- a bilayer of PtSSe (S-Pt-Se from the bottom) on GaS in AbbA CbA stacking, sites lettered from the bottom, anions in capitals, strained to a common lattice: optB86b-vdW (remark: not checked against measurements; sensitive to the choice of valence shells) energy relative to AbbA BaC stacking -13.04 meV per unit cell, interlayer spacing between the facing atomic planes 2.865 Å
- AbbA AcB antiparallel bilayer of CdI₂-type ZnBr₂ on GaSe, stacking order: bottom → top, anions: uppercase, in-plane lattices: strained to match: rev-vdW-DF2 (remark: not checked against measurements; sensitive to the choice of valence shells) energy relative to AbbA BaC stacking 57.44 meV per unit cell, interlayer spacing between the facing atomic planes 3.849 Å